Al₄Ni₂Mn in No. 166 by SevenNet-0 (machine-learned potential) -> bulk modulus 122 GPa
PtPdSi₂ in No. 99, uniaxial strain ∥ [100]: +1%, transverse dimensions constant by r2SCAN -> mean distance to the nearest neighbour 2.434 Å, shortest distance from Si to its first shell of neighbours 2.429 Å, longest distance from Si to its first shell of neighbours 2.556 Å